Computed values

B at the transition state for diffusion into the ferromagnetic Ni(100) surface (1.8 B atoms/nm², between its most stable site up to 2.15 Å deep and that 2.15 to 4.3 Å deep) was studied in rev-vdW-DF2 (remark: a whole plane shifted sideways, so it may depend on the slab's size; the saddle leads to a state with a displaced host atom), where its largest atomic displacement in the host lattice equals 2.54 angstrom and its deformation energy E_def of the host lattice equals 1.80 eV. Within rev-vdW-DF2, subsurface interstitial C under the W(100) surface (1.2 C atoms/nm², most stable site up to 2.15 Å deep) is found to have a largest atomic displacement in the host lattice of 1.05 angstrom and a deformation energy E_def of the host lattice of 1.84 eV. Within rev-vdW-DF2, the transition state of boron in-diffusion at the (110) surface of rhodium (1.6 B atoms/nm², between its most stable site up to 2.15 Å deep and that 2.15 to 4.3 Å deep) is found to have a largest atomic displacement in the host lattice of 0.84 angstrom and a deformation energy E_def of the host lattice of 2.40 eV. atomic F on the Si/Ti-terminated C54-TiSi2(131) surface (axes a < b < c, the most weakly bound atom of an adsorbed layer of 9.5 F atoms/nm² (7 per cell), with the others left on the surface, most stable site) was studied in rev-vdW-DF2 (remark: metastable, as a structure with a displaced host atom lies lower), where its magnitude of the largest host-atom displacement from all F in the simulation cell equals 0.30 angstrom and its total host strain energy E_strain from all F atoms in the cell equals 0.98 eV. Within rev-vdW-DF2, the transition state for F penetration into the Al-terminated Al3Ti(110) surface (1.4 F atoms/nm², between its most stable site up to 2.15 Å deep and that 2.15 to 5 Å deep) is found to have a largest atomic displacement in the host lattice of 0.78 angstrom and a deformation energy E_def of the host lattice of 0.81 eV.